Simulation summary

formula  space group  method  result
monoclinic C₃H₆N₄O  P2₁/c, No. 14  r2SCAN+rVV10  hole effective mass mh* at 13° from [001] 22 m_e
orthorhombic NaTlBr₄  Cmcm, No. 63  r2SCAN+rVV10  hole effective mass along a 0.69 m_e; hole mass along the b-axis 3.4 m_e; m*h,∥c 20 m_e
tetragonal SrLaGaO₄  I4mm, No. 107  r2SCAN  effective hole mass parallel to the ab plane 3.2 m_e; m*h,∥c 1.8 m_e
monoclinic Tl₂PbRuF₈  P2/m, No. 10  r2SCAN  hole mass along the b-axis 1.3 m_e
orthorhombic AgPtPS₂  Cmc2₁, No. 36  r2SCAN  hole effective mass along a 0.29 m_e; hole mass along the b-axis 0.75 m_e; m*h,∥c 1.3 m_e
rhombohedral MgNiO₃  R3̄, No. 148  r2SCAN+U  effective hole mass parallel to the ab plane 4.6 m_e; m*h,∥c 5.6 m_e
Co4InO8  C2/m  r2SCAN+U  hole eff. mass (3° from a) 1.4 m_e; hole mass along the b-axis 4.2 m_e; effective hole mass along a direction tilted 3° from the normal to the a–b plane 43 m_e
triclinic Ba₃Ni₆V₂O₈(AsO₄)₄  P1, No. 1  r2SCAN+U  hole effective mass along a 3.4 m_e; effective hole mass along a direction tilted 10° from the normal to the a–b plane 4.0 m_e